DFT results

formula, symmetry, system, theory, result
W-Rh compound WRh2, Cmcm, -, DFT-PBEsol, "density of states N(E) averaged over approximately E_F ± 0.2 eV 0.645 states/eV per atom; Voigt–Reuss–Hill shear modulus 160.3 GPa; Hill-averaged Young's modulus 411.9 GPa; polycrystalline Poisson's ratio ν (Hill average) 0.285; isotropic aggregate V_P 5.897 km/s; speed of sound (shear waves, polycrystal) 3.235 km/s"
NiMn, R-3m, -, SCAN+rVV10, density of states N(E) averaged over approximately E_F ± 0.2 eV 1.053 states/eV per atom; ⟨v_F⟩ 2.514 10⁵ m/s; spin polarisation in the vicinity of the Fermi level 0.78 %; maximum spin magnetic moment on a single atom 3.202 μB
Nb-Ta-W compound NbTa2W3, P2/m, -, r2SCAN+SOC, density of states N(E) averaged over approximately E_F ± 0.2 eV 0.771 states/eV per atom
Mn-Ir-Ga compound MnIrGa, I4mm, constrained to the MnCoGa lattice, OFR2, density of states N(E) averaged over approximately E_F ± 0.2 eV 0.870 states/eV per atom; ⟨v_F⟩ 2.571 10⁵ m/s; spin polarisation in the vicinity of the Fermi level 3.25 %; maximum spin magnetic moment on a single atom 2.886 μB